Simulation summary

- YAlO3 perovskite, orthorhombic Pnma, fully relaxed, pseudocubic setting with a ≤ b ≤ c: GGA-PBEsol unit-cell edge length a 3.683 Å, b 3.711 Å, c 3.711 Å, formula unit volume Vfu 50.68 Å³
- an extra H atom in amorphous Ti35Si22N43, in one cell, at the most stable site, with nearby atoms Ti 1.82, Ti 1.90, Ti 2.07 Å away, without zero-point energy: r²SCAN (remark: not checked against measurements; a learned potential made the glass) solution energy E_sol at the lowest-energy site (per atom, referenced to H2 gas) -0.59 eV
- gaseous NiCl(C2H4), name: chloro(ethylene)nickel: ωB97M-V//ωB97X-D3(BJ) (remark: not checked against measurements) EA_ad 1.30 eV
- GaAs [F-43m], ordered alloy with Al on 1 of 4 Ga sites, neutral Ga3AlAs4 cell of symmetry P-43m, in shear on (111) along [11-2], other stresses relaxed: RPBE (remark: not checked against measurements; another distortion may set in much earlier; earlier instabilities weren't tested) theoretical strength in shear τth (first local maximum of the Cauchy stress) 5.33 GPa, critical engineering shear strain at the stress peak 31.5 %, relative change in ideal shear strength τ_max vs. the pure host 0.6 %
- hydroxylated monoclinic HfO2(-111) slab carrying 2.3 bridging and 2.3 terminal OH groups per square nanometer, band of the skeletal bend at Hf bonded to seven O (mixed with the skeletal bend at Mo bonded to Cl and four O; 3 modes per cell) at the reacting site after the step O-H* + MoO2Cl2 → O-MoO2Cl* + HCl, slab model with a cell area of 1.3 nm²: GGA-PBEsol (remark: such values missed their lab check in r2SCAN+rVV10; the product may have lower forms; less sure, as it couples to atoms that were held) intensity-weighted average harmonic wavenumber 505 cm⁻¹
- Al3V [I4/mmm], V on Al's site, site of multiplicity 4 and symmetry -4m2, D022 structure: PBEsol + dilute-defect thermodynamics with r²SCAN vibrations (remark: not checked against measurements) log10 of the equilibrium defect site fraction (per lattice site) at 400 °C, on-stoichiometry -10.8, log10 ceq (per lattice site) at 400 °C, Al-rich by 0.2 at.% -19.3, log10 ceq (per lattice site) at 400 °C, V-rich by 0.2 at.% -4.5
- Si0.5Ge0.5(100)-(2×1) slab with every dimer atom bonded to a single H, etch step Cl2(g) → Cl (on a further Ge) + Cl (on a further Si), with the surface's Si-Ge parted (the first reaction of Cl2 near the Si-Ge dimer bond of (*Ge)2(*GeH)SiH), reactant-state bonds at one Ge centre: r(Ge–H) = 1.54 Å, r(Ge–Si) = 2.40/2.41/2.44 Å, cell area = 1.22 nm²: transition-state theory on HSE06-D3(BJ)//r²SCAN+rVV10 (remark: r2SCAN+rVV10 missed its lab check on barriers; another bond may react more easily; one random arrangement of the alloy) common logarithm of the reaction frequency per free site in s⁻¹ at 25 °C, gas supplied at 1 Torr -2.3, common logarithm of the reaction frequency per free site in s⁻¹ at 250 °C, gas supplied at 1 Torr -0.3, common logarithm of the reaction frequency per free site in s⁻¹ at 600 °C, gas supplied at 1 Torr 1.0, log10(k/s⁻¹) from the adsorbed state at 25 °C 4.0, log10(k/s⁻¹) from the adsorbed state at 250 °C 7.4, log10(k/s⁻¹) from the adsorbed state at 600 °C 9.3
- gaseous MoCl3(PMe3)2⁻, triplet, anion of: trichlorobis(trimethylphosphine)molybdenum: r²SCAN-D4//ωB97X-D3(BJ) (remark: the singlet is spin-contaminated, so the true gap is probably about twice this) E(singlet) − E(triplet) 0.33 eV
- Co 2-mer on Si(111) with a complete CH3 termination of one CH3 on every top Si atom, most stable structure located, not reacted with the substrate: HSE06+D3(BJ)//r²SCAN+rVV10 (remark: the same calculation in r2SCAN+rVV10 missed its lab check; may include a change of the surface itself; an atom lies within the surface; a much lower form may have been missed; the flat form isn't level) mean adsorption energy per atom relative to free atoms (positive = exothermic) 2.31 eV
- amorphous 5:1:3 indium-gallium-zinc oxide, 40 In atoms, defect-free, melt-quenched sample 1: r²SCAN (remark: not checked against measurements; a learned potential made the glass) atom-to-atom spread (1σ) of the initial-state In 1s shift 0.34 eV, initial-state min(EB) − ⟨EB⟩ for In 1s -0.64 eV, largest positive deviation of the initial-state In 1s core-electron binding energy (CEBE) from its mean over the atoms 0.95 eV
- non-crystalline Al2O3 with 7.2 surface OH groups per square nanometer, reaction [C4H9O3P]H* + MoO2Cl2 → [C4H9O3P]MoO2Cl* + HCl at a full inhibitor layer of butylphosphonic acid (bound by BuPO3H2 + OH* → PC4H10O3* + H2O; 5.4 per nm²), less one molecule per cell,, 1.11 nm² periodic slab model: HSE06-D3(BJ)//r²SCAN+rVV10 (remark: not checked against measurements; one patch of a glass that a learned potential made; the reference layer relaxed to a lower form; the slab has a lower form) E(adsorbed products) − E(separated reactants) -0.44 eV, reaction energy between isolated reactants and isolated products -0.49 eV
- wurtzite GaN doped with 4.17% La on the cation sites, fully relaxed, single Ga46La2N48 SQS, single domain: r²SCAN (remark: not checked against measurements) elastic stiffness constant C11 330 GPa, elastic stiffness constant C12 129 GPa, elastic stiffness constant C13 99 GPa, elastic stiffness constant C33 363 GPa, elastic stiffness constant C44 88 GPa
- wurtzite GaN, substitutional chromium on the gallium site, N↑ − N↓ equivalent to 3 μB at q = 0 and 4 μB at q = -1: HSE total mass-weighted distortion ΔQ (0/-1) 1.27 amu^½ Å, maximum atomic displacement between charge states 0 and -1 0.15 Å
- the fcc Rh(111) / 14.2 O atoms per nm² / fcc Rh(111) junction, listed from the bottom up, close-packed rows parallel, the two leads twinned: r²SCAN (remark: this method missed its lab check; an idealized interface; it has moments that may be an artifact; a lower structure may exist) W_sep at the weakest cut 1.23 J/m²
- ethylenediamine-mediated hydrolysis of the Si–O linkage in the SiO2 model compound Si(OSiH3)(OH)2-OSiH3 under aqueous conditions, microsolvated by 3 extra waters, 1 mol/L etchant, associative route: ωB97M-V/SMD//B3LYP-D4 (remark: this method missed its lab check; the change with temperature is unreliable) free energy of activation ΔG_act (80 °C, max. rise from reactants or any prior minimum) 64.8 kJ/mol, log10 of the Eyring rate constant per bond (s⁻¹) at 80 °C and 1 M etchant 3.3
- interstitial hydrogen near the interface between amorphous Al2O3 and bixbyite In2O3(001), within amorphous Al2O3, 4.9 Å off interface 2, attached to 1 O in charge state q = +1, to 2 Al in charge state q = -1: TASK (remark: one site in one model; the same calculation in HSE06 missed its lab check) effective correlation energy U for defect charge q = 0 -2.98 eV
- twin boundary on the (201) plane of MnP-type NiSi: r²SCAN (remark: not checked against measurements) grain-boundary energy γGB 0.798 J/m², interfacial excess volume per unit area 0.06 Å
- non-crystalline InGaZnO4, Zn atom (neighbours O at 1.92, 1.99, 2.05 and 2.06 Å; nearest metal Ga at 2.76 Å; 2.27 Å from the defect) at interstitial H (charge +1; as a hydroxyl; nearest metals Zn at 2.3 Å, Zn at 2.3 Å, Zn at 2.5 Å, In at 2.6 Å and Ga at 2.9 Å): HSE06 ΔSCF on r²SCAN geometries (remark: not checked against measurements; a learned potential made the glass; without the cell's charged background, about 0.2 eV higher per unit of positive charge) EB(Zn 2p) − ⟨EB(Zn 2p, defect-free film)⟩ 0.70 eV
- a Si dangling bond (backed by three Si) near the interface of SiO2 on Si0.75Ge0.25(001) strained to Si, 0.8 Å into the Si0.75Ge0.25 from interface 2, total charge 0, reaction: Si• + NH3 → Si-NH2 + H: HSE06 + transition-state theory with a kT/h prefactor (remark: one path at one site in one model; the bonds that change differ from those named; the released atom ends up bonded, not free; the products have a lower arrangement; not checked against measurements) zero-point-corrected log10 of the reverse reaction rate in s⁻¹ at 125 °C 4.5, zero-point-corrected log10 of the reverse reaction rate in s⁻¹ at 400 °C 8.2
- the reaction AlH(N(CH3)3)* → AlH* + N(CH3)3* on Ru(0001): r²SCAN+rVV10//rev-vdW-DF2 (remark: the same calculation in rev-vdW-DF2 missed its lab check) forward barrier Ea,fwd, referenced to the adsorbed reactant 1.41 eV
- reaction [Sn(H2O)5]²⁺ + C6H4N3⁻ ⇌ [Sn(C6H5N3)(OH)(H2O)2]⁺ + 2 H2O in aqueous solution, ligand, in any protonation state: benzotriazole: LC-ωPBE-D3(BJ)/SMD//B3LYP-D4 with no outer waters (remark: the same calculation in ωB97M-V/SMD missed its lab check; the method's mean absolute error on like measurements is 8.8 log units) log₁₀ K_bind (25 °C) 13.2
- the gas-phase ion-pair formation e⁻ + InH3(C2H4) → InH3⁻ + C2H4⁺ + e⁻: ωB97M-V//ωB97X-D3(BJ) (remark: not checked against measurements) minimum energy thermochemically required for the reaction at 0 K 10.05 eV
- amorphous In-Ga-Zn oxide (In:Ga:Zn = 2:2:1), O atom (bonded to 1 In, 1 Ga and 1 Zn; 3.42 Å from the defect) at interstitial H (charge -1; as a hydroxyl; nearest metals Ga at 2.6 Å, In at 2.6 Å, Ga at 2.6 Å, In at 2.7 Å and Ga at 3.1 Å): r²SCAN (remark: not checked against measurements; a learned potential made the glass; it may ionize in a larger cell; metals trap two of the electrons, and in HSE06 such forms are almost never as stable as charge +1; without the cell's charged background, about 0.2 eV higher per unit of positive charge; with the core hole its sign may differ) initial-state O 1s core-level binding energy shift relative to the O average in the defect-free film 0.25 eV, O 1s binding energy shift in the initial-state approximation, relative to the same atom without the defect 0.17 eV
- amorphous 10:1:1 indium-gallium-zinc oxide, In atom (bonded to 6 O; 3.86 Å from the defect) at an O vacancy (charge 0; the missing O was bonded to 3 In; nearest metals In at 1.5 Å, In at 1.9 Å, In at 2.6 Å, In at 3.0 Å and In at 3.5 Å): LAK on r²SCAN geometries (remark: such values missed their lab check, which had only other elements; a learned potential made the glass) C_Q (e²qQ/h) of ¹¹⁵In -147 MHz